DFT results

- hexagonal yttrium gallium nitride Y5GaN6 (space group P-6m2): DFT-PBEsol bulk modulus 137 GPa
- AgFeF4 (space group Cmmm): MACE-MPA-0 (machine-learned potential) bulk modulus 51 GPa
- trigonal AuInSn2 intermetallic (space group P-3m1): DFT-PBE bulk modulus 40 GPa
- CdSnN2 (space group P-4m2), on the lattice of ZnSnN2: PET-OMat-S (machine-learned potential) bulk modulus 217 GPa